With DFT-r2SCAN, we obtain for Ca2Mg3Cu2 (Cmmm) a bulk modulus of 38 GPa.

Calculations on La6Sb3TeSe2 (C2/m) with r2SCAN+rVV10 yield a bulk modulus of 63 GPa.

With r2SCAN+U, we obtain for La3 Ni2 O8 Sr1 (Amm2) a bulk modulus of 154 GPa.

With DFT-r2SCAN, we obtain for Ge1 Sc1 V1 (P4/nmm) a bulk modulus of 121 GPa.

Calculations on Fe5 Pd7 (C2/m) with DFT-r2SCAN yield a bulk modulus of 176 GPa.

With r2SCAN+rVV10, we obtain for C₈H₁₈Cu₃N₁₂O₆S₂ (P1̄) a bulk modulus of 14 GPa.

Calculations on W3Mo (Immm) with DFT-r2SCAN yield a bulk modulus of 309 GPa.

Calculations on Cd2ScSbO6 (R3) with DFT-r2SCAN yield a bulk modulus of 168 GPa.

With DFT-r2SCAN, we obtain for Zr3SnS (Pnma) a bulk modulus of 123 GPa.

Calculations on C10H6Cl6N2Zn (P-4b2) with r2SCAN+rVV10 yield a bulk modulus of 17 GPa.

Calculations on AgPb4O4Cl (P4/n) with r2SCAN+rVV10 yield a bulk modulus of 24 GPa.

With DFT-r2SCAN, we obtain for ordered SrSn₀.₅Ge₀.₅ (P2₁/m) a bulk modulus of 39 GPa.